DFT results

At the PBEsol on HSE06 geometries level, a complex of the O interstitial and Pt on a lattice site (O_{i}–Pt_{Si}) in Si (silicon) (charge -1, spin 1/2, about Cs symmetry, nucleus: Si with 1 Pt at 2.34 Å and 3 Si at 2.34 to 2.36 Å, 2.34 Å from the atom with the most spin, mean of 2 alike) (remark: not a gapped ground state in this method; sensitive to the k-mesh; rough, as it's sensitive to the k-mesh; the isotropic part lacks core polarization) shows a ²⁹Si isotropic hyperfine coupling constant of -36.4 MHz and an axial component b of the ²⁹Si hyperfine tensor (A∥ = a + 2b) of -8.38 MHz.